At the HSE06@PBE level, monoclinic CdMgO6Zn4 [Cm, no. 8] shows a theoretical bandgap energy of 2.51 eV.
According to r2SCAN, L21 MnNi2Sn(110) (d_slab = 8.4 Å) has a magnetic moment per atom of 1.16 μB/atom.
According to HSE06@PBE, a two-dimensional structure of trigonal HfSSe [P3m1, no. 156] (thickness of 5 layers) has a theoretical lowest direct bandgap of 2.507 eV.
At the HSE06@PBE level, C substituting for N (next to 1 Ge and 2 Si) in GeSi5N8 [I-4] (1 in 16) shows a theoretical energy of the lowest unoccupied state relative to the highest occupied state of 2.274 eV, a total spin moment per cell of 1 Bohr magnetons and a largest single-site spin moment (m_max) of 0.229 Bohr magnetons.
At the GW (G0W0 from PBEsol) level, tetragonal BGaP2 [P-4m2, no. 115] shows a theoretical bandgap energy of 1.03 eV.
At the PBEsol level, beta-MoSi2(0001) [P6222, no. 180] (d_slab = 8.8 Å) shows a mean nearest-neighbor separation of 2.492 Å, a slab thickness between the outermost nuclei of 6.647 Å and a shortest interatomic distance of 2.433 Å.
At the PBEsol level, cubic BiNa3(110) (d_slab = 16.1 Å) shows an electron work function of 3.31 eV.
At the rSCAN level, a two-dimensional structure of MoS6W2 shows an ionization potential of 6.05 eV.
At the r²SCAN+D3(BJ) level, a two-dimensional structure of orthorhombic SSe3W2 [Pmc21, no. 26] (thickness of 2 layers) (remark: doubtful) shows a conduction band minimum below the vacuum level of 4.13 eV.
At the LDA level, a neutral native germanium interstitial (Ge_i) in trigonal GeSi2 [P-3m1, no. 164] (-1.2% biaxial strain in the (0001) plane (cubic {111}), 54-atom supercell) shows a theoretical energy of the lowest unoccupied state relative to the highest occupied state of 0.000 eV.
At the PBE level, tetragonal Cd3Cl4F2 [I4/mmm, no. 139] shows a ΔHf of -1.39 eV/atom.
At the PBE0 level, a neutral selenium-on-sulfur antisite (Se_S) (next to 3 In) in trigonal GaInSSe [P3m1, no. 156] (simulation box of 32 atoms) shows a theoretical largest eigenvalue gap in the neighborhood of the Fermi level of 1.986 eV and a theoretical energy of the lowest unoccupied state relative to the highest occupied state of 1.986 eV.
At the MACE-MPA-0+D3(BJ) (machine-learned potential) level, an aluminum atom occupying a zinc lattice site (Al_Zn) in orthorhombic HgSTeZn [Pmm2, no. 25] (substitution level 1/8) shows a substitutional energy of -0.01 eV.
At the WC level, orthorhombic CHfN2Zr2(010) [Immm, no. 71] (d_slab = 6.9 Å) (remark: doubtful: it includes the strain energy of another functional's geometry) shows a surface energy σ of 1.80 J m-2.
According to PET-OMat-S+D3(BJ) (machine-learned potential), a cadmium atom occupying a gallium lattice site (Cd_Ga) (next to 1 In and 3 Se) in trigonal Ga2In2Se3Te [P3m1, no. 156] (substitution level 1/8) has a substitutional energy of 0.37 eV.
According to WC, the (100) surface of GaAl2P3 [Imm2] (7.7 Å film) has a conduction band minimum below the vacuum level of 4.40 eV.
At the vdW-DF-C09 level, a rhenium atom occupying a molybdenum lattice site (Re_Mo) (site 1 of 3) in orthorhombic Mo3S8V [Pmm2, no. 25] (substitution level 1/6) (remark: doubtful: it includes the strain energy of another functional's geometry) shows a substitutional energy of 1.31 eV.
According to PBEsol, hexagonal Sc2V(11-20) [P-6m2, no. 187] (d_slab = 9.4 Å) has a density of states within about 0.2 eV of the Fermi energy of 1.120 states/eV per atom, a spin polarization near EF of -31.68 % and a largest single-site spin moment (m_max) of 2.090 Bohr magnetons.
According to r2SCAN, Lu2SeS [P4/mmm] has a bulk modulus K of 101 GPa.
According to PET-MAD-S 1.6 (machine-learned potential), rhombohedral CNTi2(11-20) [R-3m, no. 166] (d_slab = 6.0 Å) has a surface energy σ of 3.44 J m-2.
At the PBEsol level, the (001) surface of FeSi-type RuSi [P213] (9.4 Å film) shows a surface energy σ of 2.42 J m-2.
At the PBEsol level, a two-dimensional structure of HfS2SeTeZr shows a mean nearest-neighbor separation of 2.615 Å, a z_max − z_min of the atomic positions of 3.838 Å, an a-axis lattice constant of 7.361 Å, a cell parameter along the b axis of 12.82 Å, an average bond length from Se to its 3 closest atoms of 2.668 Å and an average bond length from Te to its 3 closest atoms of 2.868 Å.
At the PBEsol level, the (110) surface of NaC [I41/acd] (7.1 Å film) shows an ionization potential of 4.93 eV.
According to PBE0@PBE, a germanium atom occupying a silicon lattice site (Ge_Si) in orthorhombic C3PbSi2 [Imm2, no. 44] (substitution level 1/10) has a theoretical largest eigenvalue gap in the neighborhood of the Fermi level of 2.169 eV and a theoretical energy of the lowest unoccupied state relative to the highest occupied state of 2.169 eV.
At the LAK level, rhombohedral Ge2SiSn(11-20) [R3m, no. 160] (6.3 Å slab, dangling bonds saturated with H) shows a theoretical bandgap energy of 1.71 eV.
According to PBE, monoclinic C4HfMoZr2(010) [Cm, no. 8] (d_slab = 4.9 Å) has an electron work function of 3.61 eV.
According to PBE+D4, rhombohedral Al2CS(11-20) [R-3m, no. 166] (d_slab = 9.6 Å) has a conduction band minimum below the vacuum level of 4.62 eV.
According to optB88-vdW, a carbon atom occupying a nitrogen lattice site (C_N) (next to 3 Al and 1 Sc) in monoclinic Al2GaN4Sc [Pm, no. 6] ((010) biaxial strain ε = +3% (a {11-20} plane of the underlying hexagonal structure), substituted fraction 1/16) (remark: doubtful: it includes the strain energy of another functional's geometry) has a substitutional energy of 4.03 eV.
According to PET-OMat-S (machine-learned potential), monoclinic GeN4Si2(010) [P21/m, no. 11] (d_slab = 5.9 Å) has a surface energy σ of 2.33 J m-2.
At the PBE level, a film, in (001) orientation, of HNi (roughly 9 angstroms thick) shows a theoretical bandgap energy of 0.00 eV.
According to r²SCAN+D3(BJ), a sheet of SnZnSe2 [R3m] (1 layer) has a hole conductivity effective mass (directional harmonic mean) of 0.253 m_e.
At the LDA level, orthorhombic S2Sb2Se [Pnma, no. 62] shows an electron effective mass of 0.35 m_e.